Computed values

With r2SCAN+U, we obtain for Na2MnSnO4 [P2/m, no. 10] a shear modulus of 62 GPa and a Young's modulus of 155 GPa.